First-principles data

According to RPBE at r2SCAN's lattice, the $\mathrm{N_{O}}$–$\mathrm{Li_{Ga}}$ complex in monoclinic Ga$_{2}$O$_{3}$ (charge state +3, 4-fold coordinated Ga site and 3-fold coordinated O site, C1 symmetry) has a ⟨d(N–O)⟩ over 2 O neighbors of the defect N of 1.260 Å and a shortest Li–O bond length at the defect of 1.744 Å.
At the r²SCAN level, N on O's site next to Y on Zr's site in HfZrO4 (space group Pc) (polar orthorhombic phase, Hf and Zr in alternate (001) planes, charge +2, at a 3-fold site of O, C1 symmetry) (remark: the structure may be metastable in r2SCAN) shows a ⟨d(N–O)⟩ over 2 O neighbors of the defect N of 1.470 Å and a total spin moment m$_{spin}$ of 0 μ_B.
At the r²SCAN level, the $\mathrm{N_{O}}$–$\mathrm{Ga_{Ge}}$ complex in rutile GeO$_{2}$ (q = +4, point group C1) shows a ⟨d(N–O)⟩ over 2 O neighbors of the defect N of 1.268 Å and a total spin moment m$_{spin}$ of 0 μ_B.